Task: estimate the r2SCAN+rVV10 result for a Pca2_1 ZrO<sub>2</sub> (101) slab in vacuum (8 cation layers) (c-axis polarization, 3 HCl added to each side of the slab, in-plane cell area 37 Å²) (remark: not checked against measurements; includes the effect of the field from its faces' net charge; it may have no barrier to the lower form; only metastable).
Answer: excess stress per face along the cell's 5.06 Å edge (positive if tensile) -2.75 N/m, excess stress per face perpendicular to the cell's 5.06 Å edge (positive if tensile) -1.11 N/m and magnitude of the shear excess stress per face along the cell's 5.06 Å edge 0.87 N/m